Crystal	Symmetry	Case	Method	Lowest static frequency in the superlattice at 1200 K by SCPH in a potential corrected to PBEsol [cm⁻¹]	Static frequency of the softest mode that doubles the cell at 1200 K by SCPH in a potential corrected to PBEsol [cm⁻¹]	Static frequency of the lowest optical mode at Γ at 1200 K by SCPH in a potential corrected to PBEsol [cm⁻¹]	Anharmonicity σ at 1200 K by SCPH as relaxed by a learned potential corrected to PBEsol	Volume at 1200 K by SCPH in a potential corrected to PBEsol [Å³ per atom]	Vibrational free energy at 1200 K by SCPH in a potential corrected to PBEsol [meV per atom]
Ba2CaTeO6	Fm-3m	temperature: 1200	self-consistent phonons (a learned potential corrected by PBEsol, on DFT's structure as the potential relaxed it when warm)	52	71	68	0.40	15.31	-389.2